DFT results

MnP-type ZrTe (Pnma), (001)-oriented surface, 7.0 Å film by PET-OMat-S (machine-learned potential) => surface energy 0.53 J/m²
Cd$_{3}$Zn$_{2}$MgO$_{6}$ (C2) by SevenNet-0+D3(BJ) (machine-learned potential) => energy of formation -1.45 eV per atom
Al$_{3}$P$_{2}$As (P1), neutral Al$_{i}$ defect, 24-atom cell, from the pure elements by DFT-PBE => defect formation energy 3.50 eV
Cd$_{4}$S$_{2}$SeTe (Cm), (010)-oriented surface, 10.7 Å film by PET-OMat-S+D3(BJ) (machine-learned potential) => surface energy 0.39 J/m²
Ga2Al2SnO8 (C2/m), neutral Ga vacancy, 39-atom cell by DFT-PBEsol => net spin moment of the cell 3 μB, largest spin moment on one atom 0.611 μB
In$_{2}$PAs (R3m), (11$\bar{2}$0)-oriented surface, 4.3 Å film by PW91 => electron affinity 3.64 eV
Si$_{3}$C (P3m1), (11$\bar{2}$0)-oriented surface, 3.4 Å film by DFT-PBE => mean distance to the nearest neighbour 1.911 Å, distance between the film's outermost nuclei 2.722 Å, shortest distance between two atoms 1.770 Å
HfSSe, neutral Hf vacancy in a sheet, 36-atom cell by PW91 => electron affinity 6.23 eV
D1a Ni$_{4}$Mo, (001)-oriented surface, 5.3 Å film by DFT (LDA) (remark: doubtful: it includes the strain energy of another functional's geometry) => surface energy 3.19 J/m²
Al$_{2}$Ga$_{2}$InSb$_{5}$ (R3m), (11$\bar{2}$0)-oriented surface, 8.8 Å film by PET-MAD-S 1.6 (machine-learned potential) => surface energy 0.56 J/m²
In$_{3}$Al$_{2}$P$_{3}$Sb$_{2}$ (Cm) by DFT-PBEsol (remark: doubtful) => hole mass (harmonic mean over directions) 0.282 m_e
ordered InGa0.5Al0.5O3 (R3), neutral In antisite on the Al site, 40-atom supercell by DFT-PBE => mean outward shift of the defect site's first shell of neighbours 0.172 Å, largest shift of a host atom 0.226 Å